{"formula": "hydrogenated amorphous silicon carbonitride (a-SiCN:H, 21 at.% H, Si46N32C26H28 cell)", "case": "reaction Si-H + H2O → Si-OH + H2 of one molecule with one Si-H bond, at one 1.48 Å bond picked as typical, with the attacked Si bonded to 1 H, 1 N and 2 C, and the leaving H to 1 Si, in the product", "xc": "r2SCAN+rVV10", "remark": "the glass is a bond-switching model", "distance from the attacked Si to the molecule's O [Å]": 1.63}
{"formula": "silicon-rich amorphous SiN:H containing 13 at.% hydrogen (modeled as Si52N56H16)", "case": "reaction Si-H + H2O → Si-OH + H2 of one molecule with one Si-H bond, at one 1.48 Å bond picked as typical, with the attacked Si bonded to 1 H, 2 N and 1 Si, and the leaving H to 1 Si, in the product", "xc": "r2SCAN+rVV10", "remark": "the glass is a bond-switching model", "distance from the attacked Si to the molecule's O [Å]": 1.64}
{"formula": "hydrogenated amorphous silicon carbonitride (a-SiCN:H, 39 at.% H, Si36N22C28H54 cell)", "case": "reaction Si-H + H2O → Si-OH + H2 of one molecule with one Si-H bond, at one 1.49 Å bond picked as typical, with the attacked Si bonded to 1 H and 3 C, and the leaving H to 1 Si, in the product", "xc": "r2SCAN+rVV10", "remark": "the glass is a bond-switching model", "distance from the attacked Si to the molecule's O [Å]": 1.66}